DFT results

With r2SCAN, we obtain for an extra Ag atom in amorphous SiOₓ with x = 1.5 (charge -1, mean over cells' lowest sites) (remark: this method missed its lab check; the glass is a bond-switching model) a separation of the silver atom from its closest neighbor of 2.35 Å. Calculations on Ag_i at the Cd-core interstitial-type Frank partial in cubic CdTe (cadmium telluride) [F-43m] (b = 1/3⟨111⟩, line direction ⟨110⟩, stacking fault on (111), lowest-energy core structure found, one defect per 18.5 Å of dislocation line) with r2SCAN yield a d_NN(Ag), bulk, q = +1 of 2.89 Å and a net charge on the silver atom from Löwdin population analysis, for the bulk defect with total charge +1 of 0.49 e. Calculations on Ag on Au's site at the 1/2⟨110⟩ 60° dislocation in Au [Fm-3m] (Burgers vector 1/2⟨110⟩, line along ⟨110⟩, glide plane (111), one defect per 8.7 Å of line) with PBEsol yield a d_NN(Ag) at the dislocation core of 2.82 Å, a net charge of Ag at the dislocation core from Löwdin population analysis of 0.30 e, a separation between the most favourable binding site and the centre of the dislocation core of 3.0 Å and a ΔV/V (Voronoi) of its most favorable site in the clean core of 3.0 %.